{"formula": "TiSCl", "sg": "Pmmn, #59", "case": "wavelength: 633, thickness: 10", "xc": "r²SCAN", "red–green coordinate a*": -1, "b* (yellowness/blueness)": -5, "C*": 5, "solar absorption efficiency of a flat surface [%]": 64, "light transmittance τv of a layer of thickness 10 nm under daylight illumination [%]": 63, "width of the spectral range with hyperbolic behavior [eV]": 1.41}
{"formula": "Ag2ZrP2O8", "sg": "P-3, #147", "xc": "r2SCAN+rVV10", "formation enthalpy [eV/atom]": -2.25}
{"formula": "TiSeI", "sg": "P2_1/c, #14", "xc": "r2SCAN+rVV10", "crystal density [g cm⁻³]": 5.11, "decomposition energy (negative if stable) [meV/atom]": 75, "cohesive energy [eV/atom]": 4.13, "density of states at the Fermi energy [per eV per atom]": 0.23}
{"formula": "NbTeS4", "sg": "P21/c", "xc": "r2SCAN, for the best-conducting or the mean polarisation", "lowest plasmon energy ħω_p (highest-conductivity or averaged polarization) [eV]": 2.30}